Computed values

| Formula | System | Method | Remark | Log10 of the net rate per site in s⁻¹, ignoring competing reactions (150 °C) | Log10 of the net rate per site in s⁻¹, ignoring competing reactions (250 °C) | Log10 of the net rate per site in s⁻¹, ignoring competing reactions (350 °C) |
|---|---|---|---|---|---|---|
| amorphous SiO2 with 4.1 OH/nm² | reaction O-H* + Hf(NMe2)4 → O-Hf(NMe2)3* + HNMe2 (Hf(NMe2)4 = tetrakis(dimethylamido)hafnium) at a full inhibitor layer of bis(dimethylamino)dimethylsilane (bound by SiMe2(NMe2)2 + H* → SiC4H12N* + C2H7N; 2.1 per nm²), 1.45 nm² cell, gas at 10 Pa | transition-state theory on r²SCAN+rVV10 | not checked against measurements; one patch of a glass that a learned potential made; the slab has a lower form; with estimated vibrations | -1.6 | -2.1 | -2.4 |